Simulation summary

Calculations on one impact of a neutral 25 eV Ar atom on α-quartz SiO2(0001) with 9.7 geminal silanols per nm², after 9.7 exchanges per nm² of OH for Cl (incident along the normal, aimed at a point 0.1 Å from the highest Si atom, on a line that passes 1.31 Å from Cl 1.5 Å above the top and 0.10 Å from Si at the top, slab at 0 K, depths below the host's highest atom, negative above it) with r2SCAN molecular dynamics (remark: one trajectory, not a mean) yield a projectile KE after 36.6 fs of 7.22 eV, a projectile KE after 50.6 fs of 4.41 eV, a projectile KE after 65.7 fs of 3.18 eV, a projectile KE after 83.2 fs of 2.57 eV and a projectile KE after 101.2 fs of 2.82 eV.